formula & case & theory & remark & X-ray absorption cross-section σ at O K-edge peak 1 of 2 [Mb] & O K-edge XAS peak cross-section (peak 2 of 2) [Mb] \\
\hline
amorphous InGaZnO$_4$ (a-InGaZnO$_4$) & mean spectrum of 8 random O atoms, quenched sample no. 5, free of defects, convolved with a 1 eV broadening function, energies calibrated on the observed peak of ZnO & r2SCAN with a full core hole & not checked against measurements; a learned potential made the glass & 0.97 & 0.83 \\